DFT results

compound; symmetry; case; theory; remark; result
AgZr2 (001); I4/mmm; 18.2 Å thick; GGA-PBE; -; DOS near E_F (about ±0.2 eV) 1.097 states/eV per atom
CoFeO4; P2/m; isolated sheet, 1-layer; DFT-LDA; -; "DOS near E_F (about ±0.2 eV) 0.660 states/eV per atom; spin polarization P close to the Fermi level -82.12 %; maximum site-projected spin moment 1.813 Bohr magnetons"
MnP-type PdSi; Pnma; (010) surface, 6.9 Å film; GGA-PBE; -; DOS near E_F (about ±0.2 eV) 0.362 states/eV per atom
MnO4Ru; Cmmm; -; GGA-PBE; doubtful; "DOS near E_F (about ±0.2 eV) 0.481 states/eV per atom; spin polarization P close to the Fermi level 31.93 %; maximum site-projected spin moment 2.350 Bohr magnetons"
AgAu3In (11-20); P3m1; 6.9 Å thick; GGA-PBE; doubtful: the k-mesh, or the interpolation on it, may be too coarse; DOS near E_F (about ±0.2 eV) 0.403 states/eV per atom
W (110); -; 8.9 Å thick; r²SCAN; -; DOS near E_F (about ±0.2 eV) 0.671 states/eV per atom
CoFe; -; thin film exposing the (110) face, around 10 angstroms thick, outermost iron swapped out for palladium; GGA-PBE; -; "DOS near E_F (about ±0.2 eV) 0.855 states/eV per atom; spin polarization P close to the Fermi level -60.34 %; maximum site-projected spin moment 2.686 Bohr magnetons"
GeSiTi; Fdd2; -; r²SCAN; -; DOS near E_F (about ±0.2 eV) 0.344 states/eV per atom
FeNi; -; thin film exposing the (101) face, around 8 angstroms thick, outermost iron swapped out for platinum; GGA-PBEsol; -; "DOS near E_F (about ±0.2 eV) 0.942 states/eV per atom; spin polarization P close to the Fermi level -54.33 %; maximum site-projected spin moment 2.876 Bohr magnetons"
GaGeMn (100); P4/nmm; 9.9 Å thick; r²SCAN; -; "DOS near E_F (about ±0.2 eV) 0.478 states/eV per atom; spin polarization P close to the Fermi level -13.31 %; maximum site-projected spin moment 3.406 Bohr magnetons"
InTe; -; thin film exposing the (110) face, around 13 angstroms thick, outermost indium swapped out for lead; GGA-PBEsol; -; DOS near E_F (about ±0.2 eV) 0.339 states/eV per atom
N3Nb2Ta (11-20); P-6m2; 7.3 Å thick; GGA-PBEsol; -; DOS near E_F (about ±0.2 eV) 0.553 states/eV per atom
eta-AuSn4 (001); Ccce; 13.3 Å thick; GGA-PBE; -; DOS near E_F (about ±0.2 eV) 0.570 states/eV per atom
TaMoSe4; Pmmn; sheet, 2 layers; PBE+D3(BJ); -; DOS near E_F (about ±0.2 eV) 0.590 states/eV per atom
TiW; Cmmm; -; GGA-PBE; -; "DOS near E_F (about ±0.2 eV) 1.406 states/eV per atom; average Fermi velocity 3.967 10⁵ m/s"
SeTa2 (100); P4/nmm; 6.7 Å thick; rev-vdW-DF2; -; DOS near E_F (about ±0.2 eV) 0.931 states/eV per atom
TiAl3-type Pd3V (100); -; 5.7 Å thick; PBE+rVV10L; -; "DOS near E_F (about ±0.2 eV) 1.098 states/eV per atom; spin polarization P close to the Fermi level 57.73 %; maximum site-projected spin moment 1.622 Bohr magnetons"
AuSn2 (111); Fm-3m; 7.7 Å thick; WC; -; DOS near E_F (about ±0.2 eV) 0.446 states/eV per atom
InGaSe2; P4/mmm; (110) surface, 5.7 Å film; GGA-PBE; -; DOS near E_F (about ±0.2 eV) 0.336 states/eV per atom
δ′-NNb; -; -; GGA-PBE; -; "DOS near E_F (about ±0.2 eV) 0.198 states/eV per atom; average Fermi velocity 4.763 10⁵ m/s"
Si2TaTi; Immm; -; GGA-PBEsol; -; "DOS near E_F (about ±0.2 eV) 0.482 states/eV per atom; average Fermi velocity 5.463 10⁵ m/s"
HfSeTe; P3m1; sheet, 3 layers; optB88-vdW; -; DOS near E_F (about ±0.2 eV) 0.190 states/eV per atom
H2Ti; -; thin film exposing the (111) face, ca. 8 Å thick; GGA-PBE; -; DOS near E_F (about ±0.2 eV) 0.754 states/eV per atom
Au2Sr (11-20); P6/mmm; 7.2 Å thick; GGA-PBE; -; DOS near E_F (about ±0.2 eV) 0.294 states/eV per atom
Tl (111); Im-3m; 9.2 Å thick; GGA-PBE; doubtful; DOS near E_F (about ±0.2 eV) 0.270 states/eV per atom
Ta2WMoSi8; Cmm2; (010) surface, 4.0 Å film; GGA-PBEsol; -; DOS near E_F (about ±0.2 eV) 0.989 states/eV per atom
InSb; P4/nmm; isolated sheet, 4-layer; GGA-PBE; doubtful: the k-mesh, or the interpolation on it, may be too coarse; DOS near E_F (about ±0.2 eV) 0.207 states/eV per atom
C5Ta4Zr (100); C2/m; 18.3 Å thick; GGA-PBEsol; -; DOS near E_F (about ±0.2 eV) 0.329 states/eV per atom
SnSi2; I4/mmm; (110) surface, 9.4 Å film; vdW-DF-cx; doubtful: the k-mesh, or the interpolation on it, may be too coarse; DOS near E_F (about ±0.2 eV) 0.476 states/eV per atom
Al2Ga; -; thin film exposing the (001) face, ~9 Å thick ({111} of the parent cubic lattice); DFT-LDA; -; DOS near E_F (about ±0.2 eV) 0.431 states/eV per atom
O2Si; -; thin film exposing the (110) face, around 12 angstroms thick, outermost oxygen swapped out for selenium; GGA-PBE; doubtful; DOS near E_F (about ±0.2 eV) 0.091 states/eV per atom
Ru; Fm-3m; (001) surface, 13.1 Å film; GGA-PBE; -; DOS near E_F (about ±0.2 eV) 1.314 states/eV per atom